DFT results

Calculations on Pb substituting for Ti in Ti3Sn (Pm-3m) (1 in 24) with r2SCAN meta-GGA yield a mean density of states in a window of roughly ±0.4 eV centred on EF of 1.263 states/eV per atom.
Calculations on TiRhPtCu (P-1) with r²SCAN+SOC yield a mean density of states in a window of roughly ±0.4 eV centred on EF of 0.322 states/eV per atom.
Calculations on a vanadium substitutional on tungsten in WCo5 (P-62m) (1 out of 6) with DFT (PBEsol) (remark: doubtful) yield a mean density of states in a window of roughly ±0.4 eV centred on EF of 1.183 states/eV per atom, a spin polarization ratio near the Fermi energy of -16.39 %, a net magnetic moment of the simulation cell (spin only) of 22.13 Bohr magnetons and a largest local spin magnetic moment μ_spin of 0.931 Bohr magnetons.
Calculations on a free-standing 2D crystal of VPtSe3Te with r2SCAN meta-GGA (remark: doubtful: the average over energy may be far from the value at the Fermi level itself, and can even change the other way) yield a mean density of states in a window of roughly ±0.4 eV centred on EF of 0.186 states/eV per atom and a spin polarization ratio near the Fermi energy of 43.10 %.